the lead zirconium sulfide PbZrS3 (Pnma, orthorhombic) was studied in LDA, where its energy of formation equals -1.3 eV/atom.

Gold incorporated on the rhodium sublattice in C16 RhZr2 (1 in 8) was studied in PBEsol, where its density of states within about 0.4 eV of the Fermi level equals 1.223 states/eV per atom.